DFT results

When WTeBr9 (P21/m) is calculated with r²SCAN+U+rVV10, the elastic constant C11 is 22.7 GPa, the elastic constant C12 is 6.0 GPa, the elastic constant C13 is 5.0 GPa, the elastic constant C22 is 23.6 GPa, the elastic constant C23 is 5.0 GPa and the elastic constant C33 is 29.0 GPa.
We ran r²SCAN+U+rVV10 on C6H18N2O10Te2V2 (P21/c) and found that its elastic constant C46 is -0.7 GPa.
When NdC6N9 (Cmcm) is calculated with HSE06 (remark: 4f levels left out), the calculated band gap Eg is 4.85 eV.
When MnBrCl2 (C2/m) is calculated with r²SCAN+U+rVV10, the ΔEf is -1.13 eV/atom.
We ran r²SCAN shifted to the HSE06 gap on Cs2KFe(CN)6 (P21/c) and found that its principal refractive index at 589 nm (axis inclined 5° to c) is 1.59, its index of refraction along b at a wavelength of 589 nm is 1.60 and its refractive index nearly perpendicular to (100) at a wavelength of 589 nm is 1.60.
We ran r²SCAN+U on Sr16Cu8O23 (P-1) and found that its ΔEf is -2.37 eV/atom.
When ScNiZn2 (Cmcm) is calculated with r²SCAN, the elastic constant C44 is 47.7 GPa, the elastic constant C55 is 75.0 GPa and the elastic constant C66 is 31.1 GPa.
When Sr3Pt7Ag2 (R-3m) is calculated with r²SCAN, the number of 5d electrons per platinum atom in filled states is 9.2, the Pt 5d-band center vs. EF (occupied states) is -3.00 eV, the number of 4d electrons per silver atom in filled states is 9.8 and the Ag 4d-band center vs. EF (occupied states) is -4.92 eV.
When Zr2NiSn (P21/m) is calculated with r²SCAN, the Fermi-level density of states g(EF) in the presence of SOC is 0.72 per eV per atom.
We ran r²SCAN on Ba3Rh4Si16 (I4/mmm) and found that its average Bader charge of Ba is 1.23 e, its average Bader charge of Rh is -1.36 e and its average Bader charge of Si is 0.11 e.
When MnPt5Ga (P4/mmm) is calculated with r²SCAN, the principal EFG component Vzz at the Mn site is -0.52 ×10²¹ V/m², the EFG asymmetry parameter η at the Mn site is 0.00, the modulus of the manganese nuclear quadrupole coupling e²Qq/h is 4.16 MHz, the highest-frequency Mn NQR line is 1.25 MHz, the principal EFG component Vzz at the Ga site is -1.07 ×10²¹ V/m² and the EFG asymmetry parameter η at the Ga site is 0.00.
We ran r²SCAN on Cr2ZrTaO8 (Cmmm) and found that its mean combined spin moment of each Cr atom and the polarization it induces is 2.5 μ_B.
When Cs2MgI3Br (Immm) is calculated with r²SCAN+rVV10 shifted to the HSE06 gap, the refractive index for 589 nm light polarised parallel to the a-axis is 1.87, the index of refraction along b at a wavelength of 589 nm is 1.91 and the refractive index at 589 nm for light polarized along c is 1.91.
When Ca2Cu2HfS5 (C2/m) is calculated with r²SCAN, the electron effective mass along [010] is 0.27 mₑ, the me* (8° from [10−1]) is 0.46 mₑ and the me* (11° from [101]) is 3.1 mₑ.
We ran r²SCAN on Ra2Ca2Sb2O (I4/mmm) and found that its r2SCAN band gap before spin-orbit correction is 0.78 eV.
We ran r²SCAN+rVV10 on Cs3RbRh2O6 (C2/m) and found that its total magnetic moment per atom is 0.00 μB/atom.
When Ba5P2O (Pnma) is calculated with r²SCAN+rVV10, the ΔEf is -1.45 eV/atom.
When ScMgRhIr (F-43m) is calculated with r²SCAN, the Fermi-level density of states g(EF) in the presence of SOC is 0.40 per eV per atom and the SOC-corrected cohesive energy is 5.13 eV/atom.
When Sr3MnHf2O9 (P-3m1) is calculated with HSE06, the maximum absolute local magnetic moment on Mn (atomic-sphere integration) is 2.62 μ_B.
When Zn2InGa2 (P4/mbm) is calculated with r²SCAN, the D(EF) is 0.39 per eV per atom.
We ran r²SCAN on V2Pd8Al (C2/m) and found that its elastic constant C46 is -0.7 GPa.
We ran r²SCAN on ZrRuB4 (Pbam) and found that its ⟨ε2^inter⟩ (800–2500 nm) is 35.
When RbPtO2 (Cmcm) is calculated with r²SCAN shifted to the HSE06 gap, the refractive index extrapolated to infinite wavelength is 2.57, the clamped-ion dielectric permittivity ε(∞) is 6.61, the long-wavelength Δn is 1.969, the birefringence at 589 nm is 0.653, the direct absorption edge (α = 1 μm⁻¹) is 1.67 eV and the calculated energy difference ΔE (absorption onset minus band gap) is 0.01 eV.
We ran r²SCAN on Nb6VAl (Cmmm) and found that its ΔEf is -0.08 eV/atom.